DFT results

CdPtH6 (R-3m)
functional: PBE+D3(BJ)
volume: 10.7 A^3/atom

tetragonal Sr₂Mn₂ZnAs₃ (No. 107)
functional: GGA-PBEsol
remark: not the ground state
volume: 21.5 A^3/atom